First-principles data

Within PBEsol, CaAl4(100) surface (No. 139) (4.3 Å thick layer) is found to have a work function of 3.98 eV.
Ba5B4O10F2 (No. 15) was studied in PBEsol, where its calculated widest gap near the Fermi level equals 4.674 eV and its calculated gap between filled and empty levels equals 4.674 eV.
Within AM05, neutral In on the Sb site in In3SbSe2 (No. 139) (30-site supercell, all Δμ = 0 relative to the elemental phases) (remark: doubtful: it includes the strain energy of another functional's geometry) is found to have a formation energy of 0.42 eV.
A (100) slab of CaFeC (roughly 12 angstroms thick, using the ordered phase's crystallographic axes) was studied in v2-sregTM, where its work function equals 3.46 eV.
Within r²SCAN, Cl substituting for S (site 3 of 3) in La3CuSnS7 (P63) (1 in 28) is found to have a lattice constant a of 10.20 Å, a lattice constant c of 6.379 Å, a mean distance from the doped site to its nearest neighbour of 2.345 Å and a change in volume per atom of 1.212 %.
IrCo7Ni2(100) surface (No. 12) (12.5 Å thick layer) was studied in HISS, where its net magnetic moment equals 1.72 μB per atom.
Within HISS, Ga3Al2N2P3(010) surface (No. 8) (3.6 Å thick layer) (remark: doubtful: it includes the strain energy of another functional's geometry) is found to have a surface energy of 0.69 J/m².
Ni substituting for Pt (next to 1 Al, 2 Ge, 4 Pt and 4 Sc) in Sc2Pt4AlGe (No. 38) (substitution level 1/12) was studied in r²SCAN, where its lattice constant a equals 7.139 Å, its lattice constant b equals 3.556 Å, its lattice constant c equals 10.29 Å, its mean distance from the doped site to its 11 nearest neighbours equals 2.789 Å and its change in volume per atom equals -1.108 %.